BiSbSe3 [Pmn21, No. 31], 2D sheet, 1 ML; rVV10; electron effective mass m*: 0.15 m₀
FeMn2B2 [P4/mbm, No. 127], (1 0 1) surface plane, 7.7 Å thick; HISS (remark: doubtful); workfunction: 4.08 eV
Bi2SbTe4 [Imma]; MACE-MPA-0 (machine-learned potential); isotropic aggregate V_S: 1.565 km s⁻¹; Debye characteristic temperature from elastic data: 157.3 K
Al2BAs3, (010) film, about 11 Å thick (on the ordered crystal's own axes), with P for the outermost As; HSE12s; calculated E_gap: 1.25 eV